How well do first-principles methods describe Tm2Co7B3 (P6/mmm)?

### Lattice constant a
| source | value | notes |
|---|---|---|
| GGA-PBE | 4.979 Å | calculated |
| lab | 5.016 Å | 298 K |

### Lattice constant c
| source | value | notes |
|---|---|---|
| GGA-PBE | 12.75 Å | calculated |
| lab | 12.85 Å | 298 K |
| lab | 12.84 Å | 298 K |
| lab | 12.862 Å | 298 K |